Simulation summary

| Crystal | Space group | Case | Theory | Remark | Result |
|---|---|---|---|---|---|
| monoclinic AgTeSe4 | P2/c | - | DFT-r2SCAN | doubtful: it includes the strain energy of another functional's geometry | E_form 0.08 eV per atom |
| cubic calcium gallium nitride (Ca3GaN) | Pm-3m | P incorporated on the N sublattice, 1 out of 7 | SevenNet-l3i5 (machine-learned potential) | - | substitutional energy 0.40 eV |